Simulation summary

With rev-vdW-DF2, we obtain for PtPdSe4 [P21/c] (-0.5% biaxial strain in the (001) plane) a d_max from Se to its first coordination shell of 2.480 Å and an out-of-plane strain ε⊥ for the (001) orientation of 0.211 %. With PBE+D3(BJ), we obtain for ordered MoS1.75Se0.25 [#6] (+1.5% axial strain in the [010] direction) a d_max from Se to its first coordination shell of 2.527 Å and an average transverse strain of -0.280 %. With DFT (PBE), we obtain for EuGa2S2Se2 [Pm] (+3% biaxial strain in the (001) plane) a d_max from Se to its first coordination shell of 2.483 Å and an out-of-plane strain ε⊥ for the (001) orientation of -1.378 %. Calculations on ordered WS1.75Se0.25 [#6] (+1% axial strain in the [010] direction) with PBE+D3(BJ) yield a d_max from Se to its first coordination shell of 2.531 Å and an average transverse strain of -0.172 %. With DFT (PBE), we obtain for MgCd2SSe2 [Imm2] (-2.4% biaxial strain in the (001) plane) a d_max from Se to its first coordination shell of 2.656 Å and an out-of-plane strain ε⊥ for the (001) orientation of 3.277 %. With PBE+D3(BJ), we obtain for TaPt3S2Se6 [#6] (+1% biaxial strain parallel to (010)) a d_max from Se to its first coordination shell of 3.130 Å and an out-of-plane strain ε⊥ for the (010) orientation of -0.444 %. Calculations on CdZnSSe [Pmm2] (at 0.5 GPa) with DFT (PBEsol) yield a d_max from Se to its first coordination shell of 2.604 Å and a ΔV/V0 of -0.771 %. With PBE+D3(BJ), we obtain for ordered Mo0.75W0.25Se2 [#25] (+0.75% biaxial strain parallel to (010)) a d_max from Se to its first coordination shell of 2.537 Å and an out-of-plane strain ε⊥ for the (010) orientation of -0.296 %. Calculations on PbCd4Se5 [#44] (+1.5% biaxial strain parallel to (010)) with DFT (PBE) yield a d_max from Se to its first coordination shell of 3.003 Å and an out-of-plane strain ε⊥ for the (010) orientation of -1.645 %. Calculations on MoReS2Se2 [Cm] (+2% biaxial strain in the (100) plane) with PBE+D3(BJ) yield a d_max from Se to its first coordination shell of 2.594 Å and an out-of-plane strain ε⊥ for the (100) orientation of -1.601 %. Calculations on ZrSnSe4 [#74] (+1% biaxial strain parallel to (100)) with DFT (PBE) yield a d_max from Se to its first coordination shell of 2.837 Å and an out-of-plane strain ε⊥ for the (100) orientation of -0.594 %. Calculations on ordered Sn0.25Ge0.75S0.25Se0.75 [#25] (at p = 4 GPa) with DFT (PBEsol) yield a d_max from Se to its first coordination shell of 2.945 Å and a ΔV/V0 of -6.457 %.